First-principles data

- 4H-SiC [P6_3mc, No. 186], vacancy–C complex (V_Si–C_Si), h and k Si sites, moment 2 μB for q = 0 and 3 μB for q = -1, metastable structure for q = 0: HSE (remark: may be a broken-symmetry spin state; the spin is unsure; such values missed their lab check) spectral width of the emission at T = 0 K (e⁻ capture, initial q = 0) 0.32 eV, photoluminescence linewidth at 0 K for recombination of a valence-band hole with the defect in charge state -1 0.32 eV